Simulation summary

We ran rev-vdW-DF2 on the (0001) face of V3C2 (R-3c) (film thickness 9.1 Å) and found that its calculated Eg is 0.00 eV.

When the (100) face of SmRu2Si2 (I4/mmm) (film thickness 4.2 Å) is calculated with r2SCAN, the magnetic moment per atom is 1.14 Bohr magnetons per atom.

When the neutral tellurium vacancy (next to 3 Cd and 3 Pb) in Pb2CdTe3 (P-3m1) (simulation box of 24 atoms) is calculated with PBEsol (remark: doubtful), the net spin magnetic moment per cell is 0.190 μ_B and the largest local magnetic moment (spin contribution) is 0.010 μ_B.

We ran rVV10 on an ultrathin sheet of Hf2VS6 (R-3) (N = 2 layers) and found that its cleavage energy Ecl is 0.42 J/m2.

When La2Y2BiSb (Imma) is calculated with SevenNet-l3i5 (machine-learned potential), the transverse elastic wave velocity in the polycrystal is 1.446 km/s and the elastic-constant Debye temperature TD is 153.6 K.

We ran r2SCAN+D3(BJ)-ATM on La2PdO2 (I4/mmm) and found that its reciprocal of the direction-averaged inverse hole effective mass is 0.199 m0.

We ran HISS on a (11-20)-oriented film of Y2PtAs2 (about 8 Å thick, orientation given in the ordered crystal's axes, with palladium in place of the outermost platinum) and found that its ionisation energy is 3.97 eV.

When the neutral platinum vacancy (site 3 of 3) in La2Pt4ZnGa3 (P-4m2) (simulation box of 30 atoms) is calculated with HSE06, the density of states within about 0.4 eV of the Fermi energy is 0.522 states/eV per atom.